Calculated properties

Q: What does vdW-DF3-opt1 give for CdMoN2 (P63mc, No. 186) (constrained to the ZnMoN2 lattice)?
A: The DOS near EF (about ±0.2 eV) is 0.065 states/eV per atom.

Q: What does PBEsol give for Mn2Pd5Cu (I4/mmm)?
A: The net spin moment is 1.07 Bohr magnetons per atom.